DFT results

With HSE06 on r²SCAN geometries, we obtain for a Zn atom (bonded to 4 O and 1 H; to 4 O without the defect; 2.12 Å from the defect) at interstitial H (charge -1; as H on metal; nearest metals In at 1.9 Å, Zn at 2.1 Å, Ga at 2.1 Å, Zn at 2.3 Å and In at 3.1 Å) in amorphous InGaZnO4 (remark: such values missed their lab check; a learned potential made the glass; usually not the lowest form at this charge) a quadrupole coupling C_Q of ⁶⁷Zn of 20.0 MHz. With r2SCAN meta-GGA, we obtain for a Zn atom (neighbours O at 1.88, 1.88 and 1.94 Å; nearest metal Zn at 2.78 Å; 2.52 Å from the defect) at an O vacancy (charge +2; the missing O was bonded to 4 Zn; nearest metals Zn at 2.1 Å, Zn at 2.5 Å, Zn at 2.6 Å, Zn at 2.7 Å and Zn at 3.7 Å) in amorphous In-Zn oxide (In:Zn = 1:5) (remark: such values missed their lab check; a learned potential made the glass; includes a lasting rearrangement of the glass) a quadrupole coupling C_Q of ⁶⁷Zn of 42.9 MHz and a field-gradient asymmetry η of 0.38. Calculations on a Zn atom (bonded to 4 O; 3.45 Å from the defect) at an O vacancy holding one H (charge -1; as H on metal; the missing O was bonded to 1 Ga and 3 Zn; nearest metals Ga at 1.8 Å, Zn at 1.9 Å, Zn at 2.2 Å, Zn at 2.6 Å and Zn at 3.3 Å) in amorphous In-Ga-Zn oxide (In:Ga:Zn = 1:3:6) with r2SCAN meta-GGA (remark: such values missed their lab check; a learned potential made the glass; metals trap two of the electrons, and in HSE06 such forms are almost never as stable as charge +1) yield a quadrupole coupling C_Q of ⁶⁷Zn of 48.0 MHz and a field-gradient asymmetry η of 0.35. With HSE06 on r²SCAN geometries, we obtain for a Zn atom (neighbours O at 1.94, 2.03 and 2.03 Å; H at 1.65 Å; nearest metal In at 3.06 Å; 1.65 Å from the defect) at interstitial H (charge -1; as H on metal; nearest metals Zn at 1.7 Å, Zn at 1.7 Å, In at 3.0 Å, In at 3.2 Å and Ga at 3.3 Å) in In-Ga-Zn oxide (amorphous, 3:1:2 metal atomic ratio) (remark: such values missed their lab check; a learned potential made the glass; the structure isn't a minimum in HSE06; usually not the lowest form at this charge; includes a lasting rearrangement of the glass) a quadrupole coupling C_Q of ⁶⁷Zn of -11.1 MHz and a field-gradient asymmetry η of 0.49.